Within DFT-r2SCAN, monoclinic HgMg$_2$Te$_3$ in Cc is found to have a magnetic moment of 0.0 μB per atom.

rhombohedral Ca$_3$Na$_2$I$_8$ in R$\bar{3}$m was studied in DFT-HSE06, where its magnetic moment equals 0.0 μB per atom.

monoclinic GaZnLa$_3$Ge$_4$ in Cm was studied in DFT-r2SCAN, where its magnetic moment equals 0.0 μB per atom.

Within DFT-HSE06, monoclinic Ta$_2$ThO$_7$ in C2/m is found to have a magnetic moment of 0.0 μB per atom.